First-principles data

crystal & symmetry & system & functional & remark & lowest q = 0 optical phonon frequency ν$_{opt}$ (minus sign if imaginary) [cm-1] \\
\hline
Ta$_4$Al$_3$Ru & Im$\bar{3}$m & - & GGA-PBEsol & - & -104.2 \\
RbCdSb & P4/nmm & - & GGA-PBEsol & - & 35.84 \\
anduoite (RuAs$_2$) & - & +1.5% uniaxial strain along [010], other dimensions held & WC & - & 126.2 \\
ScNbH$_2$ & Pmmm & - & MACE-MPA-0 (machine-learned potential) & - & 123.0 \\
Ga$_4$P$_2$AsSb & Cm & - & GGA-PBE & - & 52.51 \\
Sc2GaN3 & P-3m1 & -0.8% uniaxial strain along [11-20] & PET-MAD-S 1.6 (machine-learned potential) & - & 107.9 \\
Na$_2$PdC$_2$ & P$\bar{3}$m1 & - & GGA-PBEsol & - & 87.28 \\
B$_6$Sb$_5$N & P31m & - & MACE-MPA-0+D3(BJ) (machine-learned potential) & - & 95.57 \\
GaInAsBi & R3m & - & PET-OMAD-S (machine-learned potential) & - & 32.72 \\
AgSbOS & P3m1 & - & MACE-MPA-0 (machine-learned potential) & doubtful: it relaxed to a cell whose proportions differ from the given one's by over 8% & -67.88 \\
SbBN$_2$ & R3m & - & MACE-MPA-0 (machine-learned potential) & - & 159.6 \\
ZrSiS4 & Cmmm & - & SevenNet-l3i5 (machine-learned potential) & - & -94.41 \\
AgIrCo$_2$ & P4/mmm & - & PET-OMat-S (machine-learned potential) & - & 89.73 \\
AlBAs2 & R3m & - & r²SCAN & - & 95.92 \\
HgZnS$_2$ & P3m1 & - & PBE+D3(BJ) & - & 36.75 \\
Ge$_3$Sb$_4$ & P6$_3$/m & - & PET-OMat-S (machine-learned potential) & - & 20.97 \\